First-principles data

HSE06 with spin-orbit coupling where it matters, averaged at 300 K, over all directions gives tetragonal CdBeTe2 in P4_12_12 an average hole effective mass (HSE06) of 0.60 m_e.
HSE06 with spin-orbit coupling where it matters, averaged at 300 K, over all directions gives tetragonal AgZn2AlTe4 in I-42m an average hole effective mass (HSE06) of 0.52 m_e.
HSE06 with spin-orbit coupling where it matters, averaged at 300 K, over all directions gives tetragonal AgAl5Te8 in P-42m an average hole effective mass (HSE06) of 0.86 m_e.
HSE06 with spin-orbit coupling where it matters, averaged at 300 K, over all directions predicts that orthorhombic Cd2BeTe3 in Cmc2_1 (carriers: holes) has an average hole effective mass (HSE06) of 0.48 m_e.
HSE06 with spin-orbit coupling where it matters, averaged at 300 K, over all directions gives triclinic Mg4ZrN4 in P-1 an average hole effective mass (HSE06) of 2.59 m_e.
HSE06 with spin-orbit coupling where it matters, averaged at 300 K, over all directions gives SrAg2GeS4 in I-42m an average hole effective mass (HSE06) of 0.47 m_e.
HSE06 with spin-orbit coupling where it matters, averaged at 300 K, over all directions gives triclinic KV2Mo2O8(AsO4) in P-1 (carriers: holes) (remark: without spin-orbit coupling) an average hole effective mass (HSE06) of 11.52 m_e.
HSE06 with spin-orbit coupling where it matters, averaged at 300 K, over all directions predicts that monoclinic MgZnBe2Te4 in P2/m has an average hole effective mass (HSE06) of 0.65 m_e.
HSE06 with spin-orbit coupling where it matters, averaged at 300 K, over all directions predicts that orthorhombic Mg3SeS2 in Cmcm (carriers: holes) has an average hole effective mass (HSE06) of 1.40 m_e.
HSE06 with spin-orbit coupling where it matters, averaged at 300 K, over all directions gives tetragonal BaHfN2 in P4/nmm an average hole effective mass (HSE06) of 0.65 m_e.
HSE06 with spin-orbit coupling where it matters, averaged at 300 K, over all directions gives monoclinic Mg3ZnBeTe5 in P2_1 (carriers: holes) an average hole effective mass (HSE06) of 0.80 m_e.
HSE06 with spin-orbit coupling where it matters, averaged at 300 K, over all directions predicts that orthorhombic MgBe4Se2S3 in Cmc2_1 (carriers: holes) has an average hole effective mass (HSE06) of 0.68 m_e.
HSE06 with spin-orbit coupling where it matters, averaged at 300 K, over all directions gives monoclinic Zn2Be4SeS5 in Cm an average hole effective mass (HSE06) of 0.55 m_e.
HSE06 with spin-orbit coupling where it matters, averaged at 300 K, over all directions gives CaMgTe2 in R-3m an average hole effective mass (HSE06) of 0.58 m_e.
HSE06 with spin-orbit coupling where it matters, averaged at 300 K, over all directions gives tetragonal AgIn3P2Te2 in P-4m2 an average hole effective mass (HSE06) of 0.33 m_e.
HSE06 with spin-orbit coupling where it matters, averaged at 300 K, over all directions predicts that ZnBeS2 in I-42d has an average hole effective mass (HSE06) of 0.83 m_e.